First-principles data

PtPbS3Te (P3m1) by rVV10 → lowest zone-center optical phonon frequency (negative if imaginary) 13.06 cm^-1